formula	space group	method	atomic volume [Å^3/atom]
triclinic Nb3O12Ta5	P1, no. 1	PBEsol	13.5
rhombohedral InO2Sb	R-3m, no. 166	r²SCAN	16.0